Calculated properties

Formula  Space group  Method  Result  experiment
TiCs2I2Br4  No. 139  r2SCAN+rVV10  average volume per atom 36.2 Å^3/atom  -
CoCs3F6  No. 2  r2SCAN+U  average volume per atom 20.3 Å^3/atom  -
NiBaTeO6  No. 149  r2SCAN+U  D_calc 5.40 g/cm^3  -
UCsO3I  No. 63  r²SCAN  shear modulus G 11 GPa; elastic modulus (E) 28 GPa  -
FeNa2CsF6  No. 148  r2SCAN+U  average volume per atom 16.4 Å^3/atom  -
BaO  No. 194  r²SCAN  formation energy from the elements -2.72 eV per atom  BaO (Fm-3m): formation enthalpy -553.5 kJ/mol
(C2H6SBr)2(TeBr6)  P21/c  r2SCAN+D4  D_calc 2.85 g/cm^3; formation energy ΔE_cp relative to the most competing phases 20 meV per atom  -
Na2V2OS2  I4/mmm  r2SCAN+rVV10  net spin moment 0.00 μB per atom  -
NaSH  R3m  G0W0@r2SCAN, before the exciton  computed QP gap E_g (G₀W₀, no e–h interaction) 5.80 eV  -
Au2HfCl4F2  Fmmm  HSE  computed E_g^dir 1.82 eV  -
Fe2P2O7  No. 2  r2SCAN+U  maximum on-site magnetic moment 3.43 μB; saturation magnetization 0.00 T; energy of the lowest non-ferromagnetic order relative to the ferromagnetic state -3 meV per magnetic atom  -
NbBr5  No. 12  r2SCAN+rVV10  formation energy from the elements -1.00 eV per atom  NbBr5 (phase not stated): formation enthalpy -131.53 kcal/mol (298 K)
Sn2AlNa  No. 122  GGA-PBE  average volume per atom 28.3 Å^3/atom  -
Si5O25P6  No. 148  DD-r2SCANH  computed band gap 10.62 eV  -
YB12  No. 225  GGA-PBEsol  direction-averaged CLTE (PBEsol, full QHA, T = 300 K) 3.8 10⁻⁶/K; fraction of the positive thermal expansion canceled by negative-Grüneisen modes at 300 K (PBEsol) 4 %  linear thermal expansion coefficient 6.6 10⁻⁶/K
12R-FeBaO3  -  r²SCAN  D_calc 6.16 g/cm^3; formation energy ΔE_cp relative to the most competing phases -69 meV per atom; cohesive energy 5.31 eV per atom  FeBaO3 (perovskite type): density 6.303 g/cm³ (X-ray cell volume)